Calculated properties

| formula | system | theory | remark | thermodynamic threshold energy at 0 K [eV] |
|---|---|---|---|---|
| dissociative electron attachment to gas-phase HO<sub>2</sub> yielding O<sub>2</sub>⁻ + H | parent molecule: hydroperoxyl radical | r²SCAN-D4//ωB97X-D3(BJ) | not checked against measurements | 1.66 |
| dissociative electron attachment to gas-phase CrO<sub>2</sub>H<sub>2</sub> yielding CrO<sub>2</sub>H⁻ + H | - | PBE0-D3(BJ)//ωB97X-D3(BJ) | not checked against measurements; the double hybrid and the other functionals disagree | -1.12 |
| gas-phase PtBr<sub>2</sub>⁺ production via e⁻ + PtBr<sub>2</sub>(CO) → PtBr<sub>2</sub>⁺ + CO + 2e⁻ | - | ωB97M-V//ωB97X-D3(BJ) | not checked against measurements; a ground state's spin is unsure | 11.64 |
| dissociative electron attachment to gas-phase IrBr<sub>2</sub> yielding IrBr⁻ + Br | - | CCSD(T)//ωB97X-D3(BJ) | not checked against measurements; a ground state's spin is unsure | 1.36 |
| gas-phase dissociative ionization e⁻ + Cu(OH)(dmap) → Cu(dmap) + OH⁺ + 2 e⁻ | dmap: 1-dimethylamino-2-propoxo | B2GP-PLYP-D3(BJ)//ωB97X-D3(BJ) | not checked against measurements | 15.67 |
| gas-phase dissociative electron attachment e⁻ + PtMe(cod) → Pt(cod)⁻ + CH3 | cod: 1,5-cyclooctadiene | ωB97M-V//ωB97X-D3(BJ) | not checked against measurements | 2.14 |
| gas-phase dissociative electron attachment e⁻ + AlH(nPr) → AlH⁻ + nPr | - | PBE0-D3(BJ)//ωB97X-D3(BJ) | not checked against measurements | 1.51 |
| the gas-phase dissociative ionization e⁻ + GeFCl → GeF + Cl⁺ + 2 e⁻ | - | PBE0-D3(BJ)//ωB97X-D3(BJ) | not checked against measurements | 17.19 |
| the gas-phase ion-pair formation e⁻ + SiF3Cl → SiF3⁺ + Cl⁻ + e⁻ | - | CCSD(T)//ωB97X-D3(BJ) | not checked against measurements | 10.60 |
| the gas-phase dissociative ionization e⁻ + SiMe(vinyl) → Si(vinyl)⁺ + CH3 + 2 e⁻ | - | ωB97M-V//ωB97X-D3(BJ) | not checked against measurements | 9.79 |
| dissociative electron capture by Si(CF<sub>3</sub>)<sub>4</sub> in the gas phase giving Si(CF<sub>3</sub>)<sub>3</sub> + CF<sub>3</sub>⁻ | - | PBE0-D3(BJ)//ωB97X-D3(BJ) | not checked against measurements | 1.81 |
| gas-phase dissociative electron attachment e⁻ + Al(OEt)3 → Al(OEt)2⁻ + OEt | - | PBE0-D3(BJ)//ωB97X-D3(BJ) | not checked against measurements; a structure keeps a stray imaginary mode | 3.15 |
| the gas-phase dissociative electron attachment e⁻ + ZnH(NH2) → Zn(NH2) + H⁻ | - | PBE0-D3(BJ)//ωB97X-D3(BJ) | not checked against measurements | 2.75 |
| the gas-phase dissociative electron attachment e⁻ + nBuSH → nPr⁻ + CH2SH | parent molecule: 1-butanethiol | ωB97M-V//ωB97X-D3(BJ) | not checked against measurements | 3.56 |
| the gas-phase dissociative electron attachment e⁻ + Zr(OMe) → Zr⁻ + OCH3 | - | CCSD(T)//ωB97X-D3(BJ) | not checked against measurements; an atom's spin-orbit lowering may be too small | 4.63 |
| gas-phase dissociative electron attachment e⁻ + TiF4(NCMe) → TiF4⁻ + MeCN | NCMe: acetonitrile | PBE0-D3(BJ)//ωB97X-D3(BJ) | not checked against measurements | -1.07 |